DFT results

At the rev-vdW-DF2 level, GeF2 (P212121) (+0.5% equibiaxial strain in (100)) shows a maximum first-shell bond length around fluorine of 1.921 Å and a strain component in the direction normal to (100) of -0.542 %.
At the DFT (r2SCAN) level, SbFeO2F2 (C2/c) (+2% equibiaxial strain in (100)) shows a maximum first-shell bond length around fluorine of 2.007 Å and a strain component in the direction normal to (100) of -0.568 %.